Compound; Space group; Method; Remark; Result
AuSbS; P2₁3, #198; r2SCAN; elastically unstable; "C11 20.8 GPa; C12 94.1 GPa; C44 15.8 GPa"
Hf₄Al₂CN; P3̄m1, #164; r2SCAN; -; "C11 303 GPa; C12 64.9 GPa; C13 97.2 GPa; C33 266 GPa; C44 124 GPa; C14 0.1 GPa"
VOTe; Pmmn, #59; r2SCAN+rVV10; -; "C44 16.2 GPa; C55 11.7 GPa; C66 55.8 GPa"
LaRh₃Si₂; Imma, #74; r2SCAN; -; "C11 349 GPa; C12 103 GPa; C13 118 GPa; C22 304 GPa; C23 94.3 GPa; C33 305 GPa"